First-principles data

| compound | system | method | remark | result |
|---|---|---|---|---|
| amorphous In-Ga-Zn-O (In:Ga:Zn = 5:1:6) | O atom (bonded to 3 In and 1 Zn at 2.02 to 2.32 Å), defect-free, melt-quenched sample 7 | r2SCAN meta-GGA | such values missed their lab check; a learned potential made the glass | oxygen-17 quadrupolar coupling C_Q 3.09 MHz; quadrupolar asymmetry parameter η_Q 0.15 |
| In-Zn-O in the amorphous phase (In:Zn at. ratio 2:1) | O atom (bonded to 4 In; 3.70 Å from the defect) at an O vacancy holding one H (charge +1; as H on metal; the missing O was bonded to 3 In and 1 Zn; nearest metals In at 2.3 Å, In at 2.4 Å, In at 2.4 Å, Zn at 2.7 Å and In at 2.9 Å) | LAK on r2SCAN geometries | such values missed their lab check; a learned potential made the glass; the structure isn't a minimum in HSE06; includes a lasting rearrangement of the glass | oxygen-17 quadrupolar coupling C_Q 1.84 MHz |
| amorphous In-Ga-Zn-O (In:Ga:Zn = 3:2:1) | O atom (bonded to 3 In and 1 Zn; 2.66 Å from the defect) at an O vacancy holding one H (charge +1; as H on metal; the missing O was bonded to 1 Ga and 3 Zn; nearest metals Ga at 1.8 Å, Zn at 2.1 Å, Zn at 2.4 Å, Zn at 2.5 Å and In at 3.2 Å) | r2SCAN meta-GGA | such values missed their lab check; a learned potential made the glass | oxygen-17 quadrupolar coupling C_Q -2.94 MHz; quadrupolar asymmetry parameter η_Q 0.46 |
| amorphous Ga2O3 | O atom (bonded to 3 Ga at 1.82 to 1.93 Å) (the 3rd highest in coupling of 3 such), defect-free, quenched sample 5 | HSE06 on r2SCAN geometries | such values missed their lab check; a learned potential made the glass | oxygen-17 quadrupolar coupling C_Q 4.64 MHz |
| amorphous In-Ga-Zn-O (In:Ga:Zn = 2:3:1) | O atom (bonded to 1 In and 2 Ga; 2.71 Å from the defect) at interstitial H (charge +1; as a hydroxyl; nearest metals Ga at 2.4 Å, Ga at 2.5 Å, Ga at 2.9 Å, Ga at 2.9 Å and In at 3.4 Å) | HSE06 on r2SCAN geometries | such values missed their lab check; a learned potential made the glass | oxygen-17 quadrupolar coupling C_Q 4.96 MHz |
| Ga-Zn-O in the amorphous phase (Ga:Zn at. ratio 5:1) | O atom (bonded to 2 Ga and 1 Zn; 3.47 Å from the defect) at an O vacancy with one H 2.2 Å away (charge -1; as H on metal; the missing O was bonded to 2 Ga and 1 Zn; the metals nearest to the vacant site are Ga at 1.4 Å, Ga at 1.6 Å, Zn at 2.4 Å, Ga at 2.7 Å and Zn at 3.1 Å) | LAK on r2SCAN geometries | such values missed their lab check; a learned potential made the glass; metals trap two of the electrons; the sign means little, as η is near 1 | oxygen-17 quadrupolar coupling C_Q 4.34 MHz |
| In-Zn-O in the amorphous phase (In:Zn at. ratio 1:1) | O atom (bonded to 4 In at 2.12 to 2.22 Å), defect-free, melt-quenched sample 6 | r2SCAN meta-GGA | such values missed their lab check; a learned potential made the glass | oxygen-17 quadrupolar coupling C_Q -1.88 MHz; quadrupolar asymmetry parameter η_Q 0.43 |
| amorphous Ga-Zn oxide (Ga:Zn = 1:2) | O atom (bonded to 1 Ga and 2 Zn; 2.56 Å from the defect) at an O vacancy holding one H (charge +1; as H on metal; the missing O was bonded to 1 Ga and 3 Zn; nearest metals Ga at 1.7 Å, Zn at 2.2 Å, Zn at 2.3 Å, Zn at 2.6 Å and Zn at 3.4 Å) | HSE06 on r2SCAN geometries | such values missed their lab check; a learned potential made the glass | oxygen-17 quadrupolar coupling C_Q 4.37 MHz |
| Ga-Zn-O in the amorphous phase (Ga:Zn at. ratio 1:1) | O atom (bonded to 3 Ga; 2.92 Å from the defect) at interstitial H (charge -1; as a hydroxyl; nearest metals Zn at 2.4 Å, Ga at 2.5 Å, Ga at 2.6 Å, Zn at 2.6 Å and Ga at 2.9 Å) | LAK on r2SCAN geometries | such values missed their lab check; a learned potential made the glass; metals trap two of the electrons | oxygen-17 quadrupolar coupling C_Q 4.94 MHz |
| In-Ga-O in the amorphous phase (In:Ga at. ratio 3:1) | O atom (bonded to 3 In and 1 Ga; 3.00 Å from the defect) at an O vacancy holding one H (charge +1; as H on metal; the missing O was bonded to 4 In; nearest metals In at 2.2 Å, In at 2.4 Å, In at 2.6 Å, In at 2.7 Å and Ga at 2.9 Å) | HSE06 on r2SCAN geometries | such values missed their lab check; a learned potential made the glass | oxygen-17 quadrupolar coupling C_Q 1.79 MHz |
| amorphous In-Ga-Zn-O (In:Ga:Zn = 2:1:3) | O atom (bonded to 1 In, 1 Ga and 2 Zn; 3.02 Å from the defect) at an O vacancy holding one H (charge -1; as H on metal; the missing O was bonded to 1 In and 3 Zn; nearest metals Zn at 2.0 Å, Zn at 2.2 Å, In at 2.2 Å, Zn at 2.4 Å and Zn at 3.2 Å) | LAK on r2SCAN geometries | such values missed their lab check; a learned potential made the glass; it may ionize in a larger cell; metals trap two of the electrons, and in HSE06 such forms are almost never as stable as charge +1; the sign means little, as η is near 1 | oxygen-17 quadrupolar coupling C_Q -1.95 MHz |
| amorphous In-Ga-Zn oxide (In:Ga:Zn = 10:1:1) | O atom (bonded to 2 In and 1 Ga; 1.92 Å from the defect) at an O vacancy (charge +2; the missing O was bonded to 3 In and 1 Ga; nearest metals Ga at 2.0 Å, In at 2.3 Å, In at 2.4 Å, In at 2.9 Å and In at 3.5 Å) | r2SCAN meta-GGA | such values missed their lab check; a learned potential made the glass; includes a lasting rearrangement of the glass | oxygen-17 quadrupolar coupling C_Q 5.96 MHz; quadrupolar asymmetry parameter η_Q 0.18 |
| amorphous InGaZnO4 (cooled at 3 K/ps) | O atom (bonded to 2 Ga and 1 Zn; 3.14 Å from the defect) at an O vacancy holding one H (charge -1; as H on metal; the missing O was bonded to 1 In, 1 Ga and 1 Zn; nearest metals Zn at 1.7 Å, In at 2.0 Å, Ga at 2.6 Å, Ga at 3.4 Å and Ga at 3.6 Å) | HSE06 on r2SCAN geometries | such values missed their lab check; a learned potential made the glass; metals trap two of the electrons, and in HSE06 such forms are almost never as stable as charge +1; the sign means little, as η is near 1 | oxygen-17 quadrupolar coupling C_Q -4.53 MHz |
| amorphous In-Ga-Zn-O (In:Ga:Zn = 1:1:2) | O atom (bonded to 1 In and 2 Zn at 1.87 to 2.09 Å), defect-free, melt-quenched sample 8 | r2SCAN meta-GGA | such values missed their lab check; a learned potential made the glass | oxygen-17 quadrupolar coupling C_Q 4.97 MHz; quadrupolar asymmetry parameter η_Q 0.38 |
| In-Ga-O in the amorphous phase (In:Ga at. ratio 2:1) | O atom (bonded to 3 In and 1 Ga; 3.73 Å from the defect) at an O vacancy holding one H (charge +1; as H on metal; the missing O was bonded to 2 In and 1 Ga; nearest metals Ga at 1.9 Å, In at 2.1 Å, In at 2.4 Å, Ga at 3.0 Å and In at 3.1 Å) | HSE06 on r2SCAN geometries | such values missed their lab check; a learned potential made the glass | oxygen-17 quadrupolar coupling C_Q 2.03 MHz |
| In-Zn-O in the amorphous phase (In:Zn at. ratio 1:5) | O atom (bonded to 4 Zn; 3.57 Å from the defect) at an O vacancy (charge +2; the missing O was bonded to 1 In and 2 Zn; nearest metals In at 2.1 Å, Zn at 2.3 Å, Zn at 2.4 Å, Zn at 3.1 Å and Zn at 3.1 Å) | HSE06 on r2SCAN geometries | such values missed their lab check; a learned potential made the glass | oxygen-17 quadrupolar coupling C_Q -2.54 MHz |
| amorphous In-Ga-Zn-O (In:Ga:Zn = 3:1:1) | O atom (bonded to 3 In; to 4 In without the defect; 2.45 Å from the defect) at interstitial H (charge +1; as a hydroxyl; nearest metals In at 2.6 Å, In at 2.6 Å, In at 2.6 Å, Ga at 2.7 Å and In at 2.8 Å) | LAK on r2SCAN geometries | such values missed their lab check; a learned potential made the glass; includes a lasting rearrangement of the glass | oxygen-17 quadrupolar coupling C_Q 3.91 MHz |
| In-Ga-O in the amorphous phase (In:Ga at. ratio 1:1) | O atom (bonded to 3 In and 1 Ga; 3.51 Å from the defect) at an O vacancy holding two H (charge +2; as one H on metal and a hydroxyl; the missing O was bonded to 3 Ga; nearest metals Ga at 1.9 Å, Ga at 2.0 Å, Ga at 2.4 Å, In at 3.3 Å and Ga at 3.3 Å) | LAK on r2SCAN geometries | such values missed their lab check; a learned potential made the glass; the sign means little, as η is near 1 | oxygen-17 quadrupolar coupling C_Q -1.43 MHz |
| amorphous In-Ga-Zn-O (In:Ga:Zn = 1:1:4) | O atom (bonded to 2 Ga and 1 Zn; 2.76 Å from the defect) at interstitial H (charge +1; as a hydroxyl; nearest metals Zn at 2.4 Å, Zn at 2.4 Å, Zn at 2.5 Å, Zn at 2.7 Å and In at 2.7 Å) | r2SCAN meta-GGA | such values missed their lab check; a learned potential made the glass | oxygen-17 quadrupolar coupling C_Q 4.49 MHz; quadrupolar asymmetry parameter η_Q 0.73 |
| In-Zn-O in the amorphous phase (In:Zn at. ratio 1:3) | O atom (bonded to 4 Zn; 3.44 Å from the defect) at an O vacancy (charge +2; the missing O was bonded to 1 In and 3 Zn; nearest metals Zn at 2.4 Å, In at 2.4 Å, Zn at 2.5 Å, Zn at 2.7 Å and Zn at 2.9 Å) | r2SCAN meta-GGA | such values missed their lab check; a learned potential made the glass | oxygen-17 quadrupolar coupling C_Q -2.14 MHz; quadrupolar asymmetry parameter η_Q 0.48 |
| amorphous In-Zn oxide (In:Zn = 5:1) | O atom (bonded to 4 In at 2.12 to 2.31 Å), defect-free, quenched sample 7 | r2SCAN meta-GGA | such values missed their lab check; a learned potential made the glass | oxygen-17 quadrupolar coupling C_Q 2.86 MHz; quadrupolar asymmetry parameter η_Q 0.44 |
| Ga-Zn-O in the amorphous phase (Ga:Zn at. ratio 1:5) | O atom (bonded to 4 Zn; 3.00 Å from the defect) at interstitial H (charge -1; as H on metal; nearest metals Zn at 1.7 Å, Zn at 1.8 Å, Zn at 2.8 Å, Zn at 3.3 Å and Zn at 3.4 Å) | HSE06 on r2SCAN geometries | such values missed their lab check; a learned potential made the glass; usually not the lowest form at this charge | oxygen-17 quadrupolar coupling C_Q 2.62 MHz |
| In-Ga-O in the amorphous phase (In:Ga at. ratio 1:2) | O atom (bonded to 3 Ga; to 4 Ga without the defect; 3.40 Å from the defect) at interstitial H (charge -1; as H on metal; nearest metals In at 1.7 Å, In at 2.3 Å, Ga at 3.0 Å, In at 3.1 Å and Ga at 3.1 Å) | HSE06 on r2SCAN geometries | such values missed their lab check; a learned potential made the glass; usually not the lowest form at this charge | oxygen-17 quadrupolar coupling C_Q 3.39 MHz |
| amorphous In-Ga-Zn-O (In:Ga:Zn = 2:1:1) | O atom (bonded to 3 In and 1 Ga; 3.45 Å from the defect) at an O vacancy (charge +2; the missing O was bonded to 1 In, 2 Ga and 1 Zn; nearest metals In at 1.9 Å, Ga at 2.2 Å, Zn at 2.2 Å, Ga at 2.3 Å and Zn at 2.9 Å) | r2SCAN meta-GGA | such values missed their lab check; a learned potential made the glass | oxygen-17 quadrupolar coupling C_Q -2.00 MHz; quadrupolar asymmetry parameter η_Q 0.74 |
| amorphous In-Ga-Zn oxide (In:Ga:Zn = 1:2:1) | O atom (bonded to 1 In, 2 Ga and 1 Zn at 1.88 to 2.18 Å), defect-free, quenched sample 8 | r2SCAN meta-GGA | such values missed their lab check; a learned potential made the glass | oxygen-17 quadrupolar coupling C_Q 3.67 MHz; quadrupolar asymmetry parameter η_Q 0.41 |
| Ga-Zn-O in the amorphous phase (Ga:Zn at. ratio 2:1) | O atom (bonded to 2 Ga and 1 Zn; 3.77 Å from the defect) at an O vacancy (charge 0; the missing O was bonded to 2 Ga and 1 Zn; nearest metals Ga at 1.5 Å, Ga at 1.6 Å, Zn at 2.4 Å, Zn at 3.1 Å and Ga at 3.2 Å) | HSE06 on r2SCAN geometries | such values missed their lab check; a learned potential made the glass | oxygen-17 quadrupolar coupling C_Q 5.62 MHz |
| In-Zn-O in the amorphous phase (In:Zn at. ratio 1:2) | O atom (bonded to 2 In and 2 Zn; 3.29 Å from the defect) at interstitial H (charge -1; as H on metal; nearest metals Zn at 1.6 Å, In at 1.8 Å, Zn at 2.3 Å, Zn at 3.3 Å and In at 3.4 Å) | r2SCAN meta-GGA | such values missed their lab check; a learned potential made the glass; usually not the lowest form at this charge | oxygen-17 quadrupolar coupling C_Q -1.13 MHz; quadrupolar asymmetry parameter η_Q 0.79 |
| In-Ga-O in the amorphous phase (In:Ga at. ratio 1:5) | O atom (bonded to 3 Ga; 2.39 Å from the defect) at an O vacancy holding one H (charge -1; as H on metal; the missing O was bonded to 1 In and 2 Ga; nearest metals Ga at 1.6 Å, Ga at 2.0 Å, In at 2.2 Å, Ga at 3.3 Å and Ga at 3.3 Å) | r2SCAN meta-GGA | such values missed their lab check; a learned potential made the glass; metals trap two of the electrons, and in HSE06 such forms are almost never as stable as charge +1 | oxygen-17 quadrupolar coupling C_Q 5.63 MHz; quadrupolar asymmetry parameter η_Q 0.17 |
| amorphous In-Ga-Zn oxide (In:Ga:Zn = 3:1:2) | O atom (bonded to 1 In, 1 Ga and 2 Zn; 2.90 Å from the defect) at an O vacancy holding two H (charge 0; as two H on metals; the missing O was bonded to 1 In and 2 Zn; nearest metals Zn at 2.0 Å, In at 2.0 Å, Zn at 2.3 Å, In at 3.2 Å and Ga at 3.5 Å) | r2SCAN meta-GGA | such values missed their lab check; a learned potential made the glass; the sign means little, as η is near 1 | oxygen-17 quadrupolar coupling C_Q -1.77 MHz; quadrupolar asymmetry parameter η_Q 0.97 |
| amorphous In-Ga-Zn-O (In:Ga:Zn = 5:1:3) | O atom (bonded to 2 In and 2 Zn at 1.97 to 2.19 Å), defect-free, melt-quenched sample 5 | r2SCAN meta-GGA | such values missed their lab check; a learned potential made the glass | oxygen-17 quadrupolar coupling C_Q 2.82 MHz; quadrupolar asymmetry parameter η_Q 0.25 |
| amorphous In-Ga-Zn-O (In:Ga:Zn = 4:1:1) | O atom (bonded to 4 In; 3.35 Å from the defect) at an O vacancy (charge 0; the missing O was bonded to 4 In; nearest metals In at 1.8 Å, In at 2.0 Å, In at 2.4 Å, In at 2.7 Å and In at 3.6 Å) | HSE06 on r2SCAN geometries | such values missed their lab check; a learned potential made the glass; it may ionize in a larger cell | oxygen-17 quadrupolar coupling C_Q -2.81 MHz |
| amorphous In-Ga-Zn-O (In:Ga:Zn = 1:3:6) | O atom (bonded to 1 Ga and 3 Zn; 3.21 Å from the defect) at an O vacancy holding one H (charge -1; as H on metal; the missing O was bonded to 1 In, 1 Ga and 2 Zn; nearest metals Zn at 1.9 Å, Zn at 2.0 Å, Ga at 2.0 Å, In at 2.2 Å and Zn at 2.8 Å) | r2SCAN meta-GGA | such values missed their lab check; a learned potential made the glass; it may ionize in a larger cell; metals trap two of the electrons, and in HSE06 such forms are almost never as stable as charge +1 | oxygen-17 quadrupolar coupling C_Q -2.81 MHz; quadrupolar asymmetry parameter η_Q 0.07 |